First-principles data

Crystal & Symmetry & System & Functional & Remark & Result \\
\hline
intermetallic Mg$_{2}$LaCo$_{9}$ & R$\bar{3}$m, no. 166 & - & DFT (r2SCAN) & - & density of states within about 0.4 eV of the Fermi energy 0.937 states/eV per atom; spin polarization around the Fermi energy -69.10 %; maximum site-projected spin moment 1.718 μB \\
intermetallic WCu$_{4}$Al$_{3}$ & P4/mmm, no. 123 & (110) face, t$_{film}$ = 5.8 Å & DFT (r2SCAN) & - & density of states within about 0.2 eV of the Fermi energy 0.340 states/eV per atom \\
ZrTiIr$_{2}$Co$_{2}$Zn$_{2}$ & P$\bar{4}$m2, no. 115 & neutral missing Ir atom, supercell size: 32 atoms & DFT-PBEsol & - & density of states within about 0.4 eV of the Fermi energy 0.445 states/eV per atom \\
intermetallic Co$_{5}$Pd$_{4}$Ni & P3m1, no. 156 & Pt replacing Co (site 3 of 5), doped with 20% platinum & AM05 & - & density of states within about 0.4 eV of the Fermi energy 1.098 states/eV per atom; spin polarization around the Fermi energy -59.42 %; total spin magnetic moment of the cell 9.626 μB; maximum site-projected spin moment 1.947 μB \\
K$_{3}$Rb$_{5}$Pd$_{4}$S$_{4}$Se$_{4}$ & P1, no. 1 & - & DFT (r2SCAN) & - & average nearest-neighbor distance around K (CN = 11) 3.509 Å \\
MgAg6Bi & P-6m2 & neutral Ag vacancy (site 2 of 2), 24-atom cell, from the pure elements & DFT-PBEsol & - & formation energy E$_{f}$ 0.5 eV \\
intermetallic CrNi$_{3}$ & P4/mmm, no. 123 & - & vdW-DF3-opt2 & - & density of states within about 0.4 eV of the Fermi energy 1.444 states/eV per atom \\
Ga7P4Sb3 & Cm & neutral Sb vacancy (site 2 of 3), 42-atom cell & DFT (r2SCAN) & - & mean outward relaxation of the nearest neighbours around the defect -0.353 Å; greatest distance moved by any host atom 0.589 Å \\
intermetallic V$_{2}$MoAu & - & (100)-oriented film, ~9 Å thick, indexed on the ordered crystal's axes & DFT-PBEsol & - & unit cell dimension a 3.078 Å; cell length b 12.28 Å \\
Ba$_{3}$Cu$_{2}$O$_{5}$ (barium copper oxide) & - & (010)-oriented film, thickness ≈ 8 Å, indices referred to the ordered cell, Pb substituted for the outermost Ba & SOGGA & - & density of states within about 0.2 eV of the Fermi energy 0.454 states/eV per atom; spin polarization around the Fermi energy -52.32 %; maximum site-projected spin moment 0.249 μB \\
intermetallic AuAg$_{4}$ & I4/mmm, no. 139 & - & MS-B86bl & - & density of states within about 0.2 eV of the Fermi energy 0.245 states/eV per atom \\
BaCa$_{2}$ZnSe$_{4}$ (barium calcium zinc selenide) & Cmcm, no. 63 & neutral Ca on the Zn site, vs. pure elements, 32 atoms/cell & hybrid DFT (HSE06) & doubtful: it includes the strain energy of another functional's geometry & formation energy E$_{f}$ -1.3 eV \\